amorphous InGaZnO4 (a-InGaZnO4), O atom (bonded to 2 In and 1 Ga; 3.02 Å from the defect) at an O vacancy holding one H (charge +1; as H on metal; the missing O was bonded to 3 In and 1 Zn; nearest metals Zn at 1.9 Å, In at 2.0 Å, In at 2.4 Å, In at 2.4 Å and Ga at 3.5 Å) / DFT (r2SCAN) (remark: such values missed their lab check; a learned potential made the glass) / ¹⁷O NMR quadrupolar coupling parameter C_Q 5.65 MHz / EFG tensor asymmetry 0.10
amorphous HfO2 with 6.7 OH/nm², reaction Hf(NMe2)4 → HfC8H24N4(H)* (in which the surface's O-H bond parts, with what it took from the surface in brackets; Hf(NMe2)4 = tetrakis(dimethylamido)hafnium) at a full inhibitor layer of hexamethyldisilazane (bound by SiMe3(NHSiMe3) + H* → SiC3H9* + SiC3H11N; 2.5 per nm²), less one molecule per cell,, lateral cell area: 1.19 nm² / r2SCAN+rVV10 (remark: not checked against measurements; one patch of a glass that a learned potential made) / saddle-point energy relative to the isolated reactants -0.87 eV / activation barrier from the adsorbed state 0.16 eV / shift of the transition-state energy by the inhibitor, inhibited less uninhibited surface, each at its best site 1.58 eV
gas-phase reaction SbH2(NH2) → SbH + NH3 / CCSD(T)//PBE0-D3(BJ) (remark: not checked against measurements) / reaction enthalpy change, ΔH_rxn (298 K) 62.5 kJ/mol
Pt5ZnAs (P4/mmm, No. 123), structure optimized with r2SCAN / r2SCAN with spin–orbit coupling + Boltzmann transport with a constant mean free path (remark: the same calculation in r2SCAN missed its lab check) / ordinary Hall coefficient for B ∥ a and ω_cτ ≪ 1 at 295 K (R_H < 0 for electrons) 7.95 ×10⁻¹⁰ m³/C / low-field ordinary Hall coefficient R_H at 295 K for B ∥ c 2.71 ×10⁻¹⁰ m³/C / direction-averaged ordinary low-field Hall coefficient R_H at 295 K (negative for electrons) 6.20 ×10⁻¹⁰ m³/C
dihafnium silicide (I4/mcm, No. 140) / RPBE//rev-vdW-DF2 / enthalpy of formation -0.72 eV per atom [measured: formation enthalpy = -190 kJ/mol (298 K)]
the aqueous cleavage of the Si-O bond of Si(CH3)3-OSi(CH3)3 by OH⁻, 3 further explicit waters, etchant at 1 mol/L, associative path / r2SCAN-D4/SMD//B3LYP-D4 (remark: this method missed its lab check; the change with temperature is unreliable) / log10 of the Eyring rate constant per bond (s⁻¹) at 80 °C and 1 M etchant -1.8
scandium trialuminide (Pm-3m, No. 221), freestanding 1.02 nm (100) film, 5 atomic layers thick, Al-terminated top and bottom, top side covered with 6 ordered F adatoms per nm² / PBEsol on rescaled r2SCAN geometries / density of states at the Fermi energy per conductor atom 0.528 states/(eV atom)
zinc-blende gallium phosphide, silicon interstitial (Si_i), charge state +2, free-carrier scattering neglected, defect concentration 1 × 10²⁰ cm⁻³ / PBEsol (partly with r2SCAN force constants) + T-matrix and Boltzmann transport (remark: the same calculation in r2SCAN missed its lab check on dopants that give free carriers; the defect's scattering is probably a little low; from a small supercell, whose images affect the defect strongly) / lattice thermal conductivity reduction at 300 K 49 % / added lattice thermal resistivity Δ(1/κ_L) at 300 K 10 m K/kW